First-principles data

* missing O atom with N added, near the boundary of amorphous HfO₂ on amorphous InGa₃Zn₂O₈, 1.4 Å into the a-InGa₃Zn₂O₈ from interface 1: HISS (remark: one site in one model; the glass itself may hold the carrier; the passivant doesn't stay bonded at the defect; includes a wider rearrangement of the stack; its depth differs with its charge; the same calculation in HSE06 missed its lab check) +5/+4 trap level above the valence band edge of amorphous InGa₃Zn₂O₈ 2.92 eV, +4/+1 trap level above the valence band edge of amorphous InGa₃Zn₂O₈ 3.24 eV
* missing O atom with N added, near the boundary of amorphous Al₂O₃ on amorphous InGa₃Zn₂O₈, 5.2 Å into the a-Al₂O₃ from interface 1: HISS (remark: one site in one model; the defect moves or rebonds away from this site; includes a wider rearrangement of the stack; the same calculation in HSE06 missed its lab check) +5/+3 trap level above the valence band edge of amorphous InGa₃Zn₂O₈ 2.01 eV